First-principles data

formula; case; method; result
CH3CH2CH2CH on Si-terminated NbSi2(10-12); -; rev-vdW-DF2; "adsorbate net charge from Bader charge analysis -1.28 e; work function change upon adsorption at one adsorbate per 1.53 nm² -0.34 eV; highest-frequency harmonic mode of the adsorbate 3010 cm⁻¹"
SiH3 adsorbed on the Ni/Si-terminated (111) surface of NiSi at an acetylacetonate precoverage of 1.9 nm⁻²; 1.54 nm² cell, acac: acetylacetonate; rev-vdW-DF2; "adsorbate net charge from Bader charge analysis -0.04 e; Δφ on adsorption 0.04 eV; highest-frequency harmonic mode of the adsorbate 2135 cm⁻¹"